Pb2HgI2Cl2 in Cm, no. 8 / vdW-DF2 / volume per atom 41.9 Å³/atom
SnCd2SiAs4 in I-4, no. 82 / HSE06 / volume per atom 26.1 Å³/atom
PdRh5 in P4/mmm, no. 123 / PET-OMAD-S (machine-learned potential) / volume per atom 13.7 Å³/atom
RaAuSF in P4/nmm / PET-MAD-S 1.6 (machine-learned potential) / volume per atom 23.1 Å³/atom